1. cubic Ir [Fm$\bar{3}$m], (111) cleavage through a layer of interstitial N, N coverage 3.91 atoms nm⁻² or 1 per 4 primitive 1×1 cells, no net cell charge, cleavage through a 2.22 Å interlayer gap: RPBE on rescaled r2SCAN geometries (remark: not checked against measurements) rigid ΔW$_{sep}$ per N atom (doped minus pure crystal) -1.98 eV, rigid-block cohesive strength estimated at the separation of maximum traction in r2SCAN 32.4 GPa, peak traction change Δσ$_{max}$/σ$_{max}$,0 relative to the pure crystal (estimated at the r²SCAN peak opening) -13.2 %